First-principles data

When Cr2TaNbF12 (space group I4/mmm) is calculated with r2SCAN meta-GGA, the volume is 16.1 Å³/atom.
When HKSe3 (space group P-1) is calculated with r2SCAN meta-GGA, the volume is 28.7 Å³/atom.
We ran SevenNet-l3i5 (machine-learned potential) on Al2CrMo3V6 (space group I4mm) and found that its volume is 14.3 Å³/atom.
We ran r2SCAN+rVV10 on strontium nickelate (space group P63mc) and found that its volume is 11.7 Å³/atom.
When InTa3 (space group P4/mmm) is calculated with GGA-PBEsol, the volume is 18.3 Å³/atom.
When MgS8V4 (space group F-43m) is calculated with r2SCAN meta-GGA, the volume is 18.5 Å³/atom.
We ran r2SCAN+D4 on MgSSe3Zn3 (space group Cm) and found that its volume is 22.5 Å³/atom.
When Nb4Ru (space group C2/m) is calculated with MACE-MPA-0 (machine-learned potential), the volume is 17.3 Å³/atom.